DFT results

A 2D form of Y2Te2S was studied in DFT (r2SCAN), where its theoretical lowest direct bandgap equals 1.659 eV. Within PET-OMAD-S (machine-learned potential), SnSi7 [P-43m, cubic] (remark: without LO-TO splitting) is found to have a highest optical phonon frequency at Γ of 476 cm^-1. K4P3Br3 [Cm, monoclinic] was studied in DFT (PBE), where its lattice parameter along the a axis equals 11.61 Å, its b-axis length equals 8.170 Å, its lattice parameter c equals 9.438 Å, its crystallographic density Dx equals 1.915 g cm⁻³, its nearest-neighbor distance averaged over all atoms equals 2.825 Å and its conventional unit cell angle β equals 108.8 deg. Within TPSS, SrPd2As2 [I4/mmm, tetragonal] (under 8 GPa pressure) is found to have an electronic DOS in a window of about ±0.2 eV centered on the Fermi energy of 0.358 states/eV per atom. A sheet of SnSe2 (+0.5% biaxial strain in its plane) was studied in DFT (PBE), where its lowest Γ-point phonon frequency excluding acoustic modes (imaginary reported as negative) equals 103.7 cm^-1. VOF [P21/c] was studied in DFT-LDA, where its crystallographic density Dx equals 4.939 g cm⁻³, its nearest-neighbor distance averaged over all atoms equals 1.980 Å, its lattice parameter along the a axis equals 4.980 Å, its b-axis length equals 4.782 Å, its lattice parameter c equals 4.951 Å and its conventional unit cell angle β equals 101.5 deg. Experimentally, VOF (rutile, P42/mnm) has a density of 4.41 g/cm³ (X-ray density, X-ray cell). Within PET-OMat-S (machine-learned potential), SrCdPCl [Pmm2, orthorhombic] (fixed CaCdPCl cell) is found to have a modulus of rigidity (Hill average) of 19.35 GPa, a modulus of elasticity (Hill average) of 51.83 GPa, a Poisson's ratio (Voigt–Reuss–Hill average) of 0.339, a polycrystalline longitudinal sound velocity of 4.180 km/s, a transverse sound velocity vt of the polycrystalline aggregate of 2.062 km/s and a Debye temperature ΘD from the average sound velocity of 237.9 K. PtPd2Ni3Si3 [Amm2] (+1.6% biaxial strain in the (010) plane) was studied in PET-OMAD-S (machine-learned potential), where its mean atomic volume equals 12.5 Å³/atom. Within PBE+D3(BJ), ZrTiS4 [P-3m1, trigonal] is found to have a B0 of 41 GPa. Within hybrid DFT (HSE06), orthorhombic perovskite RbNbO3 (-1.5% equibiaxial strain in (001)) is found to have a theoretical band gap Eg of 3.53 eV. Ni3Fe [R-3m, rhombohedral] (under 9 GPa pressure) was studied in DFT (r2SCAN), where its theoretical band gap Eg equals 0.00 eV. Within PET-OMat-S (machine-learned potential), KLaTi2O6 [P4/mmm] (-1.5% uniaxial strain along [100]) is found to have an E_strain of 2.234 meV/atom and an axial stress under uniaxial loading (tensile positive) of -3.958 GPa.